Task: estimate the GGA-PBEsol result for randomly distributed F_C substitutional defects in cubic TaC [Fm-3m] (24% of C sites, equivalent to 12.0 per 100 total lattice sites) (remark: the lattice partly rebuilt itself on relaxing).
Answer: d_min(F–F) 1.96 Å, shortest F–C distance 2.39 Å, shortest F–Ta distance 1.97 Å, d_min(C–C) 2.99 Å, shortest C–Ta distance 2.00 Å and d_min(Ta–Ta) 2.68 Å